First-principles data

- cubic RuFeZr2 (Fm-3m): r²SCAN shear modulus 65.9 GPa, Young's modulus 174 GPa, Poisson's ratio 0.32, D_calc 8.37 g/cm3, bulk modulus 161 GPa, universal anisotropy 0.33
- YbTe2 (P4/nmm): r²SCAN+rVV10 mean Bader basin volume V_Bader of Yb 16.9 Å³, mean Bader basin volume V_Bader of Te 35.0 Å³
- Hf2Co3Ni4 (Fmmm): r²SCAN electronic density of states N(EF) with SO coupling 0.70 per eV per atom, atomisation energy per atom including spin-orbit effects 5.26 eV atom⁻¹
- La2SnSi (Amm2): r²SCAN bulk modulus 60.4 GPa
- Fe3RuRh12 (P4/mmm): r²SCAN formation energy from the elements -0.07 eV atom⁻¹
- monoclinic VBiO3 (P21/c): r²SCAN+U elastic constant C11 260 GPa, elastic constant C12 145 GPa, elastic constant C13 128 GPa, elastic constant C22 264 GPa, elastic constant C23 128 GPa, elastic constant C33 284 GPa
- orthorhombic AgYBaSe2S (Cmcm): r²SCAN+rVV10 shifted to the HSE06 gap long-wavelength refractive index 2.52, high-frequency dielectric constant ε∞ 6.33, real refractive index (589 nm) 2.69, optical birefringence (λ → ∞) 0.048, optical anisotropy Δn (589 nm) 0.065, lowest photon energy with direct absorption coefficient α_dir ≥ 1 μm⁻¹ 2.71 eV
- orthorhombic In2MnSbO8 (Cmmm): r²SCAN+U per-atom electron population of the occupied Sb(5s) states 0.7, centroid of the occupied Sb 5s PDOS (EF = 0) -7.86 eV, per-atom electron population of the occupied Sb(5p) states 1.0, centroid of the occupied Sb 5p PDOS (EF = 0) -4.42 eV, per-atom electron population of the occupied O(2p) states 4.9, centroid of the occupied O 2p PDOS (EF = 0) -2.37 eV
- hexagonal TiH2Br3 (P63/mmc): r²SCAN+U+rVV10 E_above_hull 26 meV atom⁻¹, D_calc 3.30 g/cm3
- orthorhombic Cu9Ni2La3 (Immm): r²SCAN spectral width of the hyperbolic regime 0.00 eV, avg. Im ε_inter for λ from 800 to 2500 nm 43
- trigonal Ru3P2 (P-3m1): r²SCAN (remark: metallic, and in good metals electrons carry most of the heat) K/G 2.45, longitudinal acoustic velocity 6.44 km s⁻¹, transverse sound velocity 3.31 km s⁻¹, Debye-averaged speed of sound 3.71 km s⁻¹, Debye temperature 461 K, glass limit of κ_lat 1.3 W m⁻¹ K⁻¹
- tetragonal Cr2EuNaO8 (I-4m2): r²SCAN per-atom electron population of the occupied Eu(5d) states 1.1, occupied Eu 5d band centre relative to the VBM -2.79 eV, per-atom electron population of the occupied Eu(4f) states 6.1, occupied Eu 4f band centre relative to the VBM -0.79 eV, per-atom electron population of the occupied Cr(3d) states 3.9, occupied Cr 3d band centre relative to the VBM -3.63 eV
- tetragonal SnPd2SrSb (P4/nmm): r²SCAN ⟨q_Bader⟩(Sr) 1.43 e, ⟨q_Bader⟩(Pd) -0.75 e, ⟨q_Bader⟩(Sn) 0.19 e, ⟨q_Bader⟩(Sb) -0.12 e
- trigonal IrMnAgO6 (P-31c): r²SCAN mean Bader basin volume V_Bader of Ag 14.9 Å³, mean Bader basin volume V_Bader of Mn 6.6 Å³, mean Bader basin volume V_Bader of Ir 10.6 Å³, mean Bader basin volume V_Bader of O 11.7 Å³
- rhombohedral Cu2Ir3 (R-3m): r²SCAN (remark: metallic, and in good metals electrons carry most of the heat) K/G 2.14, longitudinal acoustic velocity 5.07 km s⁻¹, transverse sound velocity 2.72 km s⁻¹, Debye-averaged speed of sound 3.04 km s⁻¹, Debye temperature 381 K, glass limit of κ_lat 1.0 W m⁻¹ K⁻¹
- LiSrMgAu2 (I-4m2): r²SCAN per-atom electron population of the occupied Au(5d) states 9.9, centroid of the occupied Au 5d PDOS (EF = 0) -4.78 eV
- hexagonal BiZn2K2As (P-6m2): r²SCAN+rVV10 small-sphere absorption in water over the 400–700 nm range 7.3 μm²/μm³, small-sphere absorption in water over the 700–1350 nm range 2.3 μm²/μm³
- tetragonal Sn3CuPt4Sr2 (P-4m2): r²SCAN D_calc 10.3 g/cm3
- rhombohedral AuRh8La3 (R-3m): r²SCAN CIELAB lightness 83, CIELAB a* 2, yellowness (b*) 4, chroma C* 5
- orthorhombic AlYbCsTe3 (Cmcm): r²SCAN+rVV10 ε2^inter(0.5 eV) 1.9, ε2^inter(0.75 eV) 1.5, ε2^inter(1 eV) 0.78, ε2^inter(1.25 eV) 1.5, ε2^inter(1.5 eV) 1.5, ε2^inter(2 eV) 1.1
- orthorhombic CrZnRb2S4 (Fddd): r²SCAN+rVV10 shortest Cr–S distance 2.19 Å, shortest Zn–S distance 2.31 Å, shortest Rb–S distance 3.42 Å
- tetragonal dimanganese antimonide (P4/nmm): r²SCAN per-atom electron population of the occupied Mn(3d) states 5.6, centroid of the occupied Mn 3d PDOS (EF = 0) -3.47 eV, per-atom electron population of the occupied Sb(5s) states 1.7, centroid of the occupied Sb 5s PDOS (EF = 0) -10.29 eV, per-atom electron population of the occupied Sb(5p) states 4.2, centroid of the occupied Sb 5p PDOS (EF = 0) -3.76 eV
- monoclinic Y2DyTl3Se6 (C2/m): r²SCAN+rVV10 shifted to the HSE06 gap (remark: 4f levels left out) computed offset of the absorption onset above the band gap 1.17 eV, lowest photon energy with direct absorption coefficient α_dir ≥ 10 μm⁻¹ 3.44 eV, direct contribution to the absorption coefficient at 589 nm 0.00 per μm, maximum theoretical PV efficiency for a 0.5-micrometer-thick absorber (direct absorption only) 3.4 %
- AsI3 (R-3): r²SCAN+rVV10 formation energy from the elements -0.20 eV atom⁻¹ [experimental value: formation enthalpy -57 kJ/mol (298 K)]
- orthorhombic strontium chlorite (Ccce): r²SCAN+rVV10 shifted to the HSE06 gap refractive index na at 589 nm 1.81, n (E ∥ b, λ = 589 nm) 1.70, refractive index along the c axis at 589 nm 1.80
- triclinic V5WP6O24 (P1): r²SCAN+U shifted to the HSE06 gap computed offset of the absorption onset above the band gap 0.01 eV, lowest photon energy with direct absorption coefficient α_dir ≥ 10 μm⁻¹ 3.63 eV, direct contribution to the absorption coefficient at 589 nm 0.019 per μm, maximum theoretical PV efficiency for a 0.5-micrometer-thick absorber (direct absorption only) 19.1 %
- tetragonal AuRuTa (I4mm): r²SCAN cell volume per atom 16.3 Å³/atom
- tetragonal PuCu2Bi2O4S2 (I4/mmm): r²SCAN computed electronic band gap Eg with SOC included 0.00 eV
- Ni3V2S8 (Pbam): HSE06 computed Eg (direct) 0.92 eV, computed electronic band gap Eg with SOC included 0.83 eV
- orthorhombic In2AgNi (Imm2): r²SCAN elastic constant C44 31.3 GPa, elastic constant C55 30.4 GPa, elastic constant C66 52.4 GPa
- trigonal ScPbRbCl6 (P-31c): r²SCAN shifted to the HSE06 gap + SOC long-wavelength refractive index 1.77, high-frequency dielectric constant ε∞ 3.14, real refractive index (589 nm) 1.82, optical birefringence (λ → ∞) 0.068, optical anisotropy Δn (589 nm) 0.080, Abbe number 24
- tetragonal Eu2VO8S (I-4m2): r²SCAN principal component of the electric field gradient at the vanadium site -4.37 ×10²¹ V/m², EFG asymmetry (V) 0.01, size of the V NMR quadrupolar coupling CQ 5.49 MHz, highest-frequency V NQR line 1.18 MHz, principal component of the electric field gradient at the sulfur site -0.04 ×10²¹ V/m²